Simulation summary

Formula, Functional, Remark, ΔE of reaction with adsorbates at infinite separation [eV]
elementary step CH2CHCCH2O* + O* → CHCHCCH2O* + OH* on Ru(10-15), rev-vdW-DF2, not checked against measurements, 0.00
elementary step SiFCH3* + * → SiCH3* + F* on Mo(110), optB88-vdW//rev-vdW-DF2, not checked against measurements, -0.58